DFT results

ordered TaPtSi$_{0.25}$Ge$_{0.75}$ [Pm] by optPBE-vdW (remark: doubtful: it includes the strain energy of another functional's geometry) => E$_{mix}$ (ref. TaPtSi and TaPtGe, both Pnma) -5.200 meV per atom